La5In2Te2 (#64) | r2SCAN+rVV10 (remark: the magnetic order is undecided) | magnetic moment: 0.3 μB/atom
CdSbO3 (#146) | HSE06 | calculated E_gap: 2.2 eV
LuGaO3 (#185) | r2SCAN, for one domain at 0 K | magnitude of d33 along [001]: 0.5 pC/N
Mg3Ag2Ga9 (013) surface (#71) | r²SCAN | surface energy γ: 0.7 J m-2
AgCdTe4 (#14) | r²SCAN | shear modulus G: 17 GPa | Young's modulus E: 45 GPa
FeAlO3 (#148), temperature: 300 | Boltzmann equation in the hybrid HSE06 | mean relative phonon linewidth at 300 K (BTE, HSE06): 1.33 % | wave-like tunneling fraction of κL at 300 K from the Boltzmann transport equation with HSE06: 3.11 %
LiBiPd2O4 (#129) | AMSET without the carriers' screening of phonons (r2SCAN's bands fitted to HSE06's, with spin-orbit coupling) | Fröhlich scattering fraction for electrons in the impurity-free crystal at 900 K: 98 % | thermoelectric power factor (PF) anisotropy ratio, best/worst axis, with electron doping optimised for the best axis (AMSET, T = 900 K): 1.2 | maximum n-type power factor along the best axis at 900 K (AMSET): 10.5 μW/(cm K²) | σ (AMSET, ne = 10¹⁹ cm⁻³, T = 900 K): 17 S/cm | electron drift mobility μ computed using AMSET at a carrier density of 10¹⁹ cm⁻³ and 900 K: 10 cm² V⁻¹ s⁻¹
Pb3WO6 (C2/c) | r2SCAN+rVV10 | shear modulus G: 17 GPa | Young's modulus E: 43 GPa
CaNi2Ge2 (#139) | r²SCAN | D_calc: 6.15 g/cm³ | decomposition energy ΔEd (compound minus competing phases): -44 meV per atom | cohesive energy per atom: 4.38 eV per atom | density of states at the Fermi level: 0.59 per eV per atom
alpha-Bi2O2(SeO3) | HSE06 | calculated minimum direct band gap: 4.42 eV | bandgap calculated with spin–orbit coupling (SOC): 3.78 eV | D_calc: 7.24 g/cm³ | decomposition energy ΔEd (compound minus competing phases): -48 meV per atom
Al2Se3 (aluminium selenide) (#9) | Boltzmann equation in the hybrid HSE06 | wave-like tunneling fraction of κL at 300 K from the Boltzmann transport equation with HSE06: 1.90 % | κL,max/κL,min at 300 K (HSE06, BTE): 1.69 | lattice contribution to the thermal conductivity at 300 K, minimized over direction (Boltzmann equation, HSE06 hybrid functional): 3.73 W m⁻¹ K⁻¹ | mean relative phonon linewidth at 300 K (BTE, HSE06): 1.05 % | directionally averaged HSE06 κL at 300 K: 4.7 W m⁻¹ K⁻¹
Ag2CdSnSeS3 (#8) | HSE06+D3 | volume: 24 Å³ per atom
thortveitite (scandium pyrosilicate) (#12) | r2SCAN with the gap of HSE06, with independent particles | maximum principal long-wavelength index of refraction: 1.78 | single-oscillator energy E0: 11.5 eV
FeB-type TiSi (Pnma) | r²SCAN | r2SCAN resistivity of a square wire of width 8 nm at 300 K, including any spin-orbit correction: 55.3 micro-ohm cm | electron mean free time in the Drude model at 300 K: 38.9 fs | Ziman resistivity ρe-ph at T = 77 K (r²SCAN plus SOC correction, if any): 1.56 micro-ohm cm | ħω_p (r²SCAN): 2.46 eV | phonon-limited TCR at 300 K (r2SCAN, including any SOC correction): 0.421 % per K | ratio of worst-direction to best-direction resistivity in r2SCAN, after any SOC correction: 1.05
Y2Sc2Ga2O (#139) | HSE06 | cutoff MFP giving half of the total lattice thermal conductivity at 300 K by the BTE with the HSE06 hybrid functional: 45.8 nm | τ_4ph⁻¹/τ_tot⁻¹ for heat-carrying phonons at T = 300 K (HSE06, Boltzmann equation): 9.0 %
Sc5Ge3 (#193) | r²SCAN | volume: 20 Å³ per atom
Mn5PdS8 (#216) | r2SCANh | D_calc: 4.06 g/cm³ | decomposition energy ΔEd (compound minus competing phases): 133 meV per atom
GaSe (gallium(II) selenide) (#187) | ensemble Monte Carlo (on r2SCAN's valleys corrected by HSE06) | electron drift velocity reduction from E_peak to 2E_peak: 11 % | maximum electron drift velocity: 0.61 10⁷ cm/s | field required for 90% of maximum electron velocity: 66 kV/cm | electron mobility parallel to the electric field (Monte Carlo): 370 cm² V⁻¹ s⁻¹ | average carrier energy for electrons under a 20 kV/cm applied field: 0.110 eV | mean electron velocity over the first 50 nm of travel (E = 20 kV/cm): 0.33 10⁷ cm/s
CsNdCdTe3 (130) surface (#63) | r2SCAN+rVV10 | surface energy γ: 0.4 J m-2
TaSe3 (tantalum triselenide) (#11) | r2SCAN+rVV10 | D_calc: 7.94 g/cm³ | decomposition energy ΔEd (compound minus competing phases): -52 meV per atom | cohesive energy per atom: 4.87 eV per atom | density of states at the Fermi level: 0.15 per eV per atom
HfSnO4 (P2/c) | HSE06 | calculated minimum direct band gap: 5.25 eV | bandgap calculated with spin–orbit coupling (SOC): 5.21 eV
InGaSnO5 (#10) | strained cells' levels (r2SCAN, without spin-orbit coupling) | deformation potential Ξ of the conduction band: 7.4 eV
InGeTe3 (#162) | r2SCAN+rVV10 | shear modulus G: 15 GPa | Young's modulus E: 39 GPa
CaMoN3 (20-1) surface (#12) | r²SCAN | surface energy γ: 1.0 J m-2
PtGaGe (#62) | r²SCAN | calculated E_gap: 0.0 eV
Hf3C2O (001) surface (#71) | r²SCAN | surface energy γ: 2.2 J m-2
Sc2Ni2Zn (211) surface (#83), treated as non-magnetic | r²SCAN | surface energy γ: 1.5 J m-2
HfMoO4 (I41/amd) | r2SCAN+U | D_calc: 8.98 g/cm³ | decomposition energy ΔEd (compound minus competing phases): 50 meV per atom
MgZnSi2P4 (#82) | HSE06 | lattice thermal conductivity along the most conductive direction at 300 K from the Boltzmann transport equation with HSE06: 19.58 W m⁻¹ K⁻¹
CaMgAl (#74) | r²SCAN | ratio of the second-largest to the largest principal plasma energy: 0.77 | integrated solar absorptance A_sol of an optically flat surface: 30 % | visible light transmission (VLT) at 10 nm film thickness: 33 % | −Re(ε)/Im(ε) at a wavelength of 633 nm: 0.81 | R at 633 nm: 70 % | variation of reflectance R with polarisation at 633 nm: 11 points
Hf5Ge3 (#193) | r2SCAN+rVV10 | volume: 19 Å³ per atom
Ba3Cd2P4 (#12) | r2SCAN+rVV10 | formation energy from the elements: -1.0 eV per atom